Simulation summary

surface reaction SiI$_{2}$(CH$_{3}$)$_{2}$_ads → SiI(CH$_{3}$)$_{2}$_ads + I_ads on single-crystal Cu(111); non-spin-polarized r2SCAN+rVV10//rev-vdW-DF2 in VASP (remark: the same calculation in rev-vdW-DF2 missed its lab check; these minima needn't be the lowest); forward activation energy from the local minimum immediately preceding the transition state 0.426 eV; E$_{a}$,rev from the local minimum directly following the TS 2.010 eV
reaction Si3H8* + F* → SiH3SiH2SiH2* + HF* on C49-TiSi2(021); non-spin-polarized r2SCAN+rVV10//rev-vdW-DF2 in VASP (remark: the same calculation in rev-vdW-DF2 missed its lab check; these minima needn't be the lowest); forward activation energy from the local minimum immediately preceding the transition state 1.215 eV; E$_{a}$,rev from the local minimum directly following the TS 1.662 eV
reaction Mo(N(CH3)2)(NH2)* → Mo(N(CH3)2)(NH)* + H* on β-Mo2N(001); non-spin-polarized r2SCAN+rVV10//rev-vdW-DF2 in VASP (remark: the same calculation in rev-vdW-DF2 missed its lab check; these minima needn't be the lowest); forward activation energy from the local minimum immediately preceding the transition state 1.169 eV; E$_{a}$,rev from the local minimum directly following the TS 1.262 eV
reaction Ti(N(CH3)2)2Cl2* → Ti(CH3NCH2)(N(CH3)2)Cl2* + H* on TiN(100); non-spin-polarized r2SCAN+rVV10//rev-vdW-DF2 (remark: the same calculation in rev-vdW-DF2 missed its lab check; these minima needn't be the lowest); forward activation energy from the local minimum immediately preceding the transition state 1.844 eV; E$_{a}$,rev from the local minimum directly following the TS 0.568 eV
CHCCHCC* → CHCCCC* + H* on RuAl(110); non-spin-polarized r2SCAN+rVV10//rev-vdW-DF2 in VASP (remark: the same calculation in rev-vdW-DF2 missed its lab check; these minima needn't be the lowest); forward activation energy from the local minimum immediately preceding the transition state 1.489 eV; E$_{a}$,rev from the local minimum directly following the TS 0.654 eV
the reaction CH3CH2CH2* → CH3CH2CH* + H* on D023-ZrAl3(110); non-spin-polarized r2SCAN+rVV10//rev-vdW-DF2 in VASP (remark: the same calculation in rev-vdW-DF2 missed its lab check; these minima needn't be the lowest); forward activation energy from the local minimum immediately preceding the transition state 1.259 eV; E$_{a}$,rev from the local minimum directly following the TS 1.321 eV